We ran transition-state theory on r2SCAN+rVV10 on the reaction [C4H10O3Si]H* + Hf(NMe2)4 → [C4H10O3Si]Hf(NMe2)3* + HNMe2 (Hf(NMe2)4 = tetrakis(dimethylamido)hafnium) at a full inhibitor layer of butyltrihydroxysilane (bound by Si(nBu)(OH)3 + OH* → SiC4H11O3* + H2O; 4.2 per nm²) on amorphous HfO$_{2}$ surface bearing 6.7 OH groups per nm² (10 Pa gas pressure, 1.19 nm² cell) (remark: not checked against measurements; one patch of a glass that a learned potential made; the reference layer relaxed to a lower form; with estimated vibrations) and found that its Arrhenius activation energy referenced to the adsorbed state at 250 °C is 0.29 eV, its log10 of the attempt frequency for reaction from the adsorbed state in s⁻¹ at 250 °C is 9.4, its lg(k/s⁻¹) for the reaction starting from the adsorbed state, 250 °C is 6.5, its log10 of the reverse rate constant in s⁻¹ at 250 °C is 5.0 and its log10 γ (γ = reaction probability per collision) at 250 °C is -6.4.